- monoclinic zirconium dioxide [P2_1/c], Au dopant on a Zr site, spin magnetic moments of 0 and 1 μB in charge states +1 and 0, respectively: HISS (remark: one charge is never the lowest (negative U); the host also self-traps holes; such values missed their lab check) vertical optical ionization energy, hole to the valence band, initial charge state +1 5.06 eV
- low-cristobalite SiO2(101) carrying 4.9 single (Q³) SiOH groups per 100 Å², reaction Ge-O-H* + ZnEt2 → Ge-O-ZnEt* + C2H6 (next cycle's ligand exchange; following O-H* + GeCl4 → O-GeCl3* + HCl and then O-GeCl3* + H2O → O-GeCl2(OH)* + HCl and then O-GeCl2(OH)* + H2O → O-GeCl(OH)2* + HCl and then O-GeCl(OH)2* + H2O → O-Ge(OH)3* + HCl; the grafted Ge is bonded to one O of the surface), 1.63 nm² supercell: r2SCAN+rVV10 (remark: not checked against measurements) adsorption energy E_ads of the reactant (negative = exothermic) -0.81 eV, energy of reaction ΔEr at the most favourable site studied (reactants and products both separated) -1.61 eV
- thermal ALD of TiAl on Al-terminated γ-TiAl(110) from Ti(N(CH3)2)2Cl2, then Al(C2H5)3, doses: 10 Pa for 2 s then 100 Pa for 10 s, with 5 s purges: a mean-field microkinetic model on optB88-vdW//rev-vdW-DF2 (worse than guessing on published processes) (remark: this model missed its lab check; growth from the precursor alone may be false; the model has no sink for the precursor's carbon, so any that stays limits growth; saturation is unsure, as dense layers rebuild the surface; self-limited growth, with solid TiC favoured) net growth per cycle (GPC) of Al at 200 °C 0.25 atoms/nm², net growth per cycle (GPC) of Ti at 200 °C 0.24 atoms/nm²
- AlN(10-10) with NH2 on every surface Al and H on every surface N, one per atom, reaction N-AlMe(OiPr)* + N2H4 → N-Al(OiPr)(NHNH2)* + CH4 (co-reactant's ligand exchange; following N-H* + AlMe2(OiPr) → N-AlMe(OiPr)* + CH4; the grafted Al is bonded to one N and one NH2 of the surface), 0.93 nm² surface cell: transition-state theory on ωB97M-V//r2SCAN+rVV10 (remark: r2SCAN+rVV10 missed its lab check on barriers; a higher saddle may lie on the way; a lower path may exist) common logarithm of the barrier-crossing frequency per free site, in s⁻¹, from the gas at 1 Torr and 100 °C -14.6, common logarithm of the barrier-crossing frequency per free site, in s⁻¹, from the gas at 1 Torr and 200 °C -11.1, common logarithm of the barrier-crossing frequency per free site, in s⁻¹, from the gas at 1 Torr and 300 °C -8.7, common logarithm of the barrier-crossing frequency per free site, in s⁻¹, from the gas at 1 Torr and 400 °C -7.1, log10 of the surface reaction rate constant in s⁻¹, starting from the adsorbed state, at 100 °C -10.5, log10 of the surface reaction rate constant in s⁻¹, starting from the adsorbed state, at 200 °C -5.6
- otherwise H-covered Si(111), band of the Si-H stretch of SiH bonded to three Si (2 modes per cell) beside the reacting site before the step B2H6(g) → BH3* + BH3(g) (at two neighbouring top atoms (bare Si and bare Si)), 1.2 nm² cell: rev-vdW-DF2 (remark: not checked against measurements) integrated IR absorption intensity per cell, polarised along the surface normal 27 km/mol
- m-hafnia, Al–Zr defect pair (Al_Hf–Zr_Hf), charge -1, atom: Al with 6 O at 1.85 to 2.11 Å, part of the defect: r2SCAN ΔSCF (remark: such values missed their lab check, which had only other elements) ΔEB(Al 2p) relative to Al_Hf (q = -1) 0.01 eV, initial-state term of ΔEB(Al 2p) (reference: Al on the Hf site, defect charge -1) 0.02 eV, Al 2p XPS shift due to final-state effects (referenced to aluminum substituting for hafnium in the -1 charge state) -0.01 eV
- amorphous InZnO_x (In/Zn = 1/2), O atom (of a hydroxyl; neighbours Zn at 1.99 Å (which has 4 O), Zn at 2.00 Å (4 O), Zn at 2.15 Å (4 O); H at 0.987 Å; 0.99 Å from the defect) at interstitial H (charge +1; as a hydroxyl; nearest metals Zn at 2.3 Å, Zn at 2.5 Å, Zn at 2.5 Å, In at 2.6 Å and Zn at 2.7 Å): LAK on r2SCAN geometries (remark: such values missed their lab check; a learned potential made the glass; the sign means little, as η is near 1) ¹⁷O NMR quadrupolar coupling parameter C_Q -4.75 MHz, EFG asymmetry parameter η 0.89
- bare Cu2O(111) surface, O atom (in C4H10AlO; bonded to C and Al) of reacted AlMe2(OiPr) (split into C4H10AlO (on Cu and O) and CH3 (on O)), adsorption density 0.81 nm⁻²: r2SCAN ΔSCF on r2SCAN+rVV10 geometries (remark: its lab check passed, but had no case like this; another termination may be more stable; the surface is metastable, as it has a lower form; includes a rearrangement of the slab; other products may be lower) BE(O 1s) relative to E_vac of the surface prior to adsorption (single-line experimental calibration) 536.15 eV, XPS chemical shift of O 1s from the substrate component 0.41 eV, initial-state term of ΔEB(O 1s) relative to the substrate line -1.44 eV, screening component of the substrate-referenced oxygen 1s binding-energy shift 1.85 eV
- gaseous As(tBu)Cl2, name: (tert-butyl)dichloroarsine: G0W0@ωB97X-D3(BJ)//ωB97X-D3(BJ) (remark: not checked against measurements) binding energy of occupied level 15, counted from the highest, with levels of like energy grouped 22.8 eV, binding energy of occupied level 16, counted from the highest, with levels of like energy grouped 24.7 eV, binding energy of occupied level 17, counted from the highest, with levels of like energy grouped 25.4 eV, binding energy of occupied level 18, counted from the highest, with levels of like energy grouped 26.3 eV
- gold (Au) [Fm-3m], V_Au-mediated Ga_Au diffusion, path: the lowest for long-range travel: RPBE (remark: a rival form or path lies close; the same calculation in PBEsol missed its lab check) lowest principal component of the activation elastic dipole tensor, transition state minus the orientation average of the ground state (positive if the crystal expands) 0.8 eV, ΔP2 (ΔP1 ≤ ΔP2 ≤ ΔP3), principal values of the saddle-point elastic dipole minus the orientation-averaged ground-state dipole, positive = expansive 0.8 eV, max. principal value of the migration dipole tensor, transition state minus orientational average of the ground state (> 0 for expansion) 3.9 eV
- germanium telluride (GeTe) [R3m], polar rhombohedral structure, in biaxial tension in (10-10), equal strains in the plane, free along its normal: DFT (r2SCAN) initial biaxial modulus 58 GPa
- boron in place of an zirconium atom in amorphous Ni50Zr50, avg. over sites: PBEsol on r2SCAN geometries (remark: not checked against measurements; a learned potential made the glass; only 1 site gave a value; sites were chosen for an easy hop of the host's atom) ΔE‡ for the hop into a neighboring Zr vacancy 0.89 eV
- Nb4N3 [I4/mmm], Na solute, rich limits from the elemental reference phases or the onset of spontaneous vacancy formation, neglecting secondary compound phases: PBEsol on r2SCAN geometries (remark: the same calculation in r2SCAN missed its lab check) equilibrium activation energy for diffusion by the Nb vacancy mechanism, relative to its most stable site (Nb-rich limit) 5.74 eV, equilibrium activation energy for diffusion by the Nb vacancy mechanism, relative to its most stable site (N-rich limit) 3.70 eV
- amorphous Ga-Zn oxide (Ga:Zn = 1:2), O atom (bonded to 4 Zn; 3.09 Å from the defect) at an O vacancy holding one H (charge -1; as H on metal; the missing O was bonded to 1 Ga and 2 Zn; nearest metals Zn at 1.4 Å, Ga at 1.6 Å, Zn at 2.3 Å, Zn at 3.2 Å and Zn at 3.3 Å): DFT (r2SCAN) (remark: not checked against measurements; a learned potential made the glass; metals trap two of the electrons, and in HSE06 such forms are almost never as stable as charge +1; without the cell's charged background, about 0.2 eV higher per unit of positive charge; with the core hole its sign may differ) initial-state O 1s core-level binding energy shift relative to the O average in the defect-free film 0.26 eV, initial-state O 1s core-level binding energy shift relative to the same atom in the defect-free structure 0.02 eV
- polar Pca2₁ phase of HfO2 with 3.12 cat.% Sc and 3.12 cat.% P, zero stress, single Hf30ScPO64 SQS, homogeneous polarization switching via Pbcm, O ions crossing the cation planes: r2SCAN+rVV10 transition-state volume per cation 32.40 Å^3, calculated band-gap energy (at the transition state) 4.42 eV
- elementary step Si2Cl6* → SiCl2SiCl3* + Cl* on CoSi(100) (Co/Si termination, Si precoverage 13.7 nm⁻²), surface cell area 1.17 nm²: harmonic transition-state theory on optB88-vdW//rev-vdW-DF2 (remark: the same calculation in rev-vdW-DF2 missed its lab check on clean surfaces' barriers; may be too fast, as any rise to the separated fragments isn't counted) log10 of the forward rate constant in s⁻¹ at 200 °C 7.7, log10 of the forward rate constant in s⁻¹ at 300 °C 8.5, log10 of the forward rate constant in s⁻¹ at 400 °C 9.0, log10 γ at 300 °C, γ = reaction probability per gas-surface collision -2.0